Computed values

We ran HSE06 ΔSCF on r2SCAN+rVV10 geometries on a Hf atom (in C6H18HfN3; bonded to 3 N, and to 3 O of the surface) of the adsorbed product of the step O-H* + Hf(NMe2)4 → O-Hf(NMe2)3* + HNMe2 on hydroxylated m-HfO2(001) slab with 7.6 bridge-bonded OH per nm² of surface (adsorbate coverage of 0.95 per nm²) (remark: its lab check passed, but had no case like this; the product may have lower forms; less sure for a transition metal in a compound) and found that its core-level Hf 4f7/2 binding-energy shift (relative to the substrate's own line) is -0.82 eV. We ran PBEsol ΔSCF on r2SCAN+rVV10 geometries on a Hf atom (bonded to 4 F, and to 2 O of the surface) of intact adsorbed HfF4 on amorphous SiO2 bearing 4.1 OH groups per square nanometer (adsorbate coverage of 0.69 per nm²) (remark: not checked against measurements; one small patch, and a learned potential made the glass; the surface is metastable, as it has a lower form; less sure for a transition metal in a compound) and found that its core-level Hf 4f7/2 binding-energy shift (relative to Hf bonded to 4 F in gaseous HfF4) is -2.02 eV. When a Hf atom (bonded to 4 O) of gaseous tetraethoxohafnium (Hf(OEt)4) (one molecule in free space) is calculated with HSE06 ΔSCF on r2SCAN+rVV10 geometries (remark: its lab check passed, but lacked some of these elements; less sure for a transition metal in a compound), the core-level Hf 4f7/2 binding-energy shift (relative to Hf bonded to 4 Cl in gaseous HfCl4) is -2.90 eV. When a Hf atom (bonded to 4 I, and to 3 O of the surface) of intact adsorbed HfI4 on 4H-SiC(0001) with each outermost Si capped by one OH (adsorbate coverage of 1.02 per nm²) is calculated with HSE06 ΔSCF on r2SCAN+rVV10 geometries (remark: not checked against measurements; an idealized termination; less sure for a transition metal in a compound), the core-level Hf 4f7/2 binding-energy shift (relative to Hf bonded to 4 I in gaseous HfI4) is -1.60 eV. When a Hf atom (bonded to 4 O, and to 3 O of the surface) of intact adsorbed Hf(OMe)4 on α-Al2O3 (0001) (hydroxylated, bridging OH: 15.3 nm⁻²) (adsorbate coverage of 0.73 per nm²) is calculated with r2SCAN ΔSCF on r2SCAN+rVV10 geometries (remark: not checked against measurements; less sure for a transition metal in a compound), the core-level Hf 4f7/2 binding-energy shift (relative to Hf bonded to 4 O in gaseous Hf(OMe)4) is -1.39 eV, the initial-state part of the Hf 4f7/2 shift (relative to Hf bonded to 4 O in gaseous Hf(OMe)4) is -0.39 eV and the final-state (screening) part of the Hf 4f7/2 shift (relative to Hf bonded to 4 O in gaseous Hf(OMe)4) is -1.00 eV. When a Hf atom (bonded to 4 N, and to 2 O of the surface) of intact adsorbed Hf(NMe2)4 on bare m-ZrO2(-111) surface (adsorbate coverage of 0.75 per nm²) is calculated with PBEsol ΔSCF on r2SCAN+rVV10 geometries (remark: not checked against measurements; less sure for a transition metal in a compound), the core-level Hf 4f7/2 binding-energy shift (relative to Hf bonded to 4 N in gaseous Hf(NMe2)4) is 0.23 eV.